First-principles data

compound	symmetry	functional	result
AlZnMg$_{14}$O$_{16}$	Pmmm, orthorhombic	r2SCAN	states at the Fermi level per eV per atom of its element (Zn 3d) 0.002; states at the Fermi level per eV per atom of its element (Al 3p) 0.006; states at the Fermi level per eV per atom of its element (O 2p) 0.009
Ni$_9$Mg$_2$Ce	R$\bar{3}$m, rhombohedral	r2SCAN	states at the Fermi level per eV per atom of its element (Ce 5d) 0.35; states at the Fermi level per eV per atom of its element (Ce 4f) 0.91; states at the Fermi level per eV per atom of its element (Ni 3d) 0.68
ZrNb3Co8	P3m1	r2SCAN	states at the Fermi level per eV per atom of its element (Zr 4d) 0.69; states at the Fermi level per eV per atom of its element (Nb 4d) 0.84; states at the Fermi level per eV per atom of its element (Co 3d) 0.74
Pd2Ag6Au	P42/mnm	r2SCAN	states at the Fermi level per eV per atom of its element (Pd 4d) 0.31; states at the Fermi level per eV per atom of its element (Ag 4d) 0.053; states at the Fermi level per eV per atom of its element (Au 5d) 0.088